[LDA] orthorhombic RbVFeO₆ (Imma): magnetic moment = 0.24 μB/atom
[PBE+U] triclinic Li₃NiB₃O₇ (P-1): magnetic moment = 0.14 μB/atom
[HSE] TiTaO4 (Pnc2), on the lattice of ScTaO4: magnetic moment = 0.17 μB/atom
[HSEsol] trigonal TiVI₆ (P-31m): magnetic moment = 0.37 μB/atom
[r²SCAN] hexagonal FeHg₃OF₆ (P6₃mc): magnetic moment = 0.00 μB/atom
[GGA-PBEsol] orthorhombic Fe₂Co₂PdNi₃ (Pmm2), +1.5% shear strain between [100] and [010]: magnetic moment = 1.38 μB/atom
[r²SCAN] orthorhombic yttrium chromite (YCrO₃) (Pnma), -2% biaxial strain in the (100) plane (remark: not the ground state): magnetic moment = 0.60 μB/atom
[r²SCAN] hexagonal LaNi₃B₂ (P6/mmm), on the lattice of LaRh3B2: magnetic moment = 0.07 μB/atom
[revPBE] CdCo2O3 (P3m1) (remark: not the ground state): magnetic moment = 0.99 μB/atom
[GGA-PBEsol] trigonal Ni₄Cu₃Al₇ (P3m1): magnetic moment = 0.10 μB/atom
[revPBE] rhombohedral AlFe₃O₆ (R3): magnetic moment = 0.50 μB/atom
[GGA-PBE] hexagonal triiron aluminide (Fe₃Al) (P6₃/mmc), at 12 GPa: magnetic moment = 1.56 μB/atom [experimental value: Fe3Al (Fm-3m) at ambient pressure: saturation moment per atom = 1.3 μB]
[PBE+U] monoclinic CsTlMnO₂ (C2/m): magnetic moment = 0.00 μB/atom
[optB88-vdW] rhombohedral Li₄MnCo₃O₈ (R-3m), -3% biaxial strain in the (0001) plane: magnetic moment = 0.12 μB/atom
[SCAN] cubic perovskite potassium cobalt fluoride: magnetic moment = 0.60 μB/atom
[PBE+U] orthorhombic SrTlVO₄ (P2₁2₁2₁): magnetic moment = 0.00 μB/atom